First-principles data

r2SCAN predicts that tetragonal ScCoC (P42/mmc, No. 131) has a stiffness coefficient c11 of 388 GPa, a stiffness coefficient c12 of 77.2 GPa, a stiffness coefficient c13 of 63.5 GPa, a stiffness coefficient c33 of 228 GPa, a stiffness coefficient c44 of 53.0 GPa and a stiffness coefficient c66 of 43.5 GPa.

r2SCAN predicts that orthorhombic Mg2IrP (Amm2, No. 38) has a density of states at the Fermi energy including spin-orbit interaction of 0.38 per eV per atom and an atomization energy per atom with SOC of 3.84 eV atom⁻¹.

r2SCAN gives monoclinic Sc2Ir2Ga3Ge (Cm, No. 8) a plasma frequency of 4.28 eV, a root-mean-square Fermi velocity of 4.90 ×10⁵ m/s, a ρ0λ product of 14.0 ×10⁻¹⁶ Ω m², a minimum plasma frequency of 3.54 eV, a maximum plasma frequency of 5.13 eV and a product of resistivity and electron mean free path along the most favourable axis of 9.98 ×10⁻¹⁶ Ω m².

r2SCAN predicts that tetragonal TaRhGa2 (P4/mmm, No. 123) has a C_abs/V of a small sphere in water (400–700 nm) of 15 μm²/μm³ and a C_abs/V of a small sphere in water (700–1350 nm) of 4.6 μm²/μm³.

r2SCAN+U predicts that Bi2NiGeO6 (R3) has a mean Ni spin magnetic moment including the spin polarization it induces of 2 Bohr magnetons.

r2SCAN predicts that cubic HfCo5 (F-43m, No. 216) has a Hf magnetic moment of -0.33 Bohr magnetons.

r2SCAN+U predicts that monoclinic Ca2MnTiO6 (P21/c, No. 14) has a VB1–VB2 splitting in the spin channel of the VBM of 0.00 eV.

r2SCAN+U gives rhombohedral BaFe3(CO3)4 (R3, No. 146) a Curie-Weiss temperature θCW of -7.7 K.

r2SCAN+rVV10 shifted to the HSE06 gap predicts that CdZnTeSe (R3m) has a theoretical absorption onset energy minus bandgap of 0.04 eV, a photon energy at which the direct absorption coefficient reaches 10 μm⁻¹ of 3.01 eV, a direct-transition absorption coefficient α(589 nm) of 3.7 per μm and a limiting efficiency of a 0.5-micrometre-thick solar cell based on the direct absorption spectrum of 22.3 %.

r2SCAN predicts that Sn-119 Mossbauer data on tetragonal AuSn4 (I41/a, No. 88) has a Sn Mössbauer isomer shift with respect to CaSnO3 or SnO2 of 2.76 mm/s, a tin quadrupole splitting Δ of -0.37 mm/s, an electric field gradient (EFG) Vzz at tin nuclei of 4.43 ×10²¹ V/m² and an EFG asymmetry parameter η at the Sn site of 0.20.

r2SCAN predicts that CdO (P63/m) has an electric field gradient (EFG) Vzz at cadmium nuclei of 13.0 ×10²¹ V/m², an EFG asymmetry parameter η at the Cd site of 0.61, an electric field gradient (EFG) Vzz at oxygen nuclei of -2.50 ×10²¹ V/m², an EFG asymmetry parameter η at the O site of 0.83, a magnitude of CQ(O) of 1.55 MHz and a maximum oxygen nuclear quadrupole resonance (NQR) frequency of 0.421 MHz.

r2SCAN+rVV10 shifted to the HSE06 gap predicts that monoclinic Cs2BaCd2S4 (C2/m, No. 12) has a refractive index n for 589 nm light polarised at 7° to the c axis of 2.15, a n (E ∥ b, λ = 589 nm) of 2.20 and a refractive index at 589 nm nearly normal to the bc plane of 2.21.

HSE06 predicts that triclinic C11H9F2N5OS (P-1, No. 2) has a theoretical direct band gap of 2.57 eV and a theoretical Eg^SOC of 2.57 eV.

HSE06 predicts that rhombohedral CsGd(SO4)2 (R32, No. 155) has a theoretical electronic band gap of 7.2 eV.

r2SCAN gives hexagonal MgZrAl (P-62m, No. 189) (remark: metallic, and in good metals electrons carry most of the heat) a Pugh ratio (K/G) of 1.30, a P-wave velocity VP of 6.64 km/s, a shear wave velocity of 4.10 km/s, a mean acoustic wave velocity of 4.52 km/s, a Debye temperature of 497 K and a minimum lattice thermal conductivity κ_min of 1.1 W/(m·K).

r2SCAN gives Sc6Co5 (Immm) a total magnetic moment per atom of 0.0 μB/atom.

r2SCAN+rVV10 gives orthorhombic CsCu2NbTe4 (Pna21, No. 33) a NN Cu–Te separation of 2.59 Å, a NN Nb–Te separation of 2.62 Å and a NN Cs–Te separation of 3.76 Å.

r2SCAN gives tetragonal Sr2Au3ZnAl4 (P-4m2, No. 115) an interband ε2 at 0.5 eV of 63, an interband ε2 at 0.75 eV of 44, an interband ε2 at 1 eV of 26, an interband ε2 at 1.25 eV of 20, an interband ε2 at 1.5 eV of 20 and an interband ε2 at 2 eV of 15.

HSE06 gives rhombohedral K3CeSm3S8 (R-3m, No. 166) (remark: 4f levels left out) a theoretical electronic band gap of 2.6 eV.

r2SCAN+rVV10 predicts that C10H23N2O2PS2 (P-1) has an effective mass of electrons at an angle of 12° to [101] of 6.5 m0, an effective mass of electrons at an angle of 19° to [10−1] of 9.6 m0 and an effective mass of electrons (21° from the normal to the a–c plane) of 19 m0.

r2SCAN+rVV10 gives Zn3TeSe2 (Cc) a ⟨V_Bader⟩(Zn) of 15.3 Å^3, a ⟨V_Bader⟩(Te) of 37.7 Å^3 and a ⟨V_Bader⟩(Se) of 30.9 Å^3.

r2SCAN gives Ba6Rh2PtAg (R3) a NN Ba–Rh separation of 3.00 Å, a NN Ba–Pt separation of 3.14 Å and a NN Ba–Ag separation of 3.35 Å.

r2SCAN gives hexagonal Ti6AlSn (P-6m2, No. 187) a density of states at the Fermi energy including spin-orbit interaction of 0.66 per eV per atom.

r2SCAN+rVV10 predicts that Y4IrSe2 (Cmcm) has a volume magnetization μ0M of 0.020 T and a spin polarisation at the Fermi level of 19 %.

r2SCAN predicts that TiNi2Si3 (I4/mmm) has a number of electrons in occupied 3d states per Ti atom of 2.9, an occupied Ti 3d band centre relative to EF of -1.97 eV, a number of electrons in occupied 3d states per Ni atom of 8.9, an occupied Ni 3d band centre relative to EF of -3.02 eV, a number of electrons in occupied 3p states per Si atom of 3.0 and an occupied Si 3p band centre relative to EF of -4.46 eV.

r2SCAN gives orthorhombic TmCd3 (Cmcm, No. 63) an interband ε2 at 3 eV of 12 and an interband ε2 at 5 eV of 5.4.

r2SCAN predicts that monoclinic HfTi2Ni2Pd2As4 (Pm, No. 6) has a ⟨V_Bader⟩(Hf) of 13.3 Å^3, a ⟨V_Bader⟩(Ti) of 10.5 Å^3, a ⟨V_Bader⟩(Ni) of 12.8 Å^3, a ⟨V_Bader⟩(Pd) of 17.4 Å^3 and a ⟨V_Bader⟩(As) of 20.1 Å^3.

r2SCAN+rVV10 gives monoclinic Cs2NaTl3Cl6 (C2/m, No. 12) a splitting of the top two valence bands of 0.00 eV.

r2SCAN+rVV10 gives monoclinic Tl3Pr2NdTe6 (C2/m, No. 12) an electron density-of-states effective mass of 2.0 m0, a conduction-band effective DOS at 300 K of 7e+19 cm^-3, an energy difference between the first and second conduction bands of 0.25 eV, a hole effective mass of 0.23 m0, a m*_DOS,h of 0.22 m0 and a valence band effective density of states Nv at 300 K of 2.5e+18 cm^-3.

r2SCAN gives monoclinic Ba2Au3In2 (C2/m, No. 12) a formation energy per atom of -0.6 eV atom⁻¹.

r2SCAN gives tetragonal Ag2BeSiS4 (I-4, No. 82) an in-plane (ab) electron effective mass of 0.27 m0 and a me*[001] of 0.29 m0.

r2SCAN predicts that hexagonal Y3NiAl3Si2 (P-62m, No. 189) has an avg. Im ε_inter for λ from 800 to 2500 nm of 17.